{"formula": "orthorhombic RuTe₂", "case": "(010) surface plane, thickness t = 16.0 Å", "measured": "bulk RuTe2 (phase not stated): band gap = 0.25 eV", "xc": "PBE", "remark": "doubtful: so small a gap may close between the k-points", "computed E_g [eV]": 0.02}